crystal & symmetry & system & functional & result \\
\hline
Mn$_2$STe & No. 166 & uniaxial [0001] strain of -1.2% & DFT (PBEsol) & lattice constant a 3.726 angstrom; lattice parameter c 17.83 angstrom; density 6.266 g/cm^3; average nearest-neighbor distance 2.524 angstrom; shortest bond length from Te to its first coordination sphere 2.854 angstrom; d$_{max}$ from Te to its first coordination shell 2.854 angstrom \\
CdHg4Te5 & R3m & - & DFT (PBEsol) & lattice constant a 4.607 angstrom; lattice parameter c 56.36 angstrom; density 7.467 g/cm^3; average nearest-neighbor distance 2.819 angstrom \\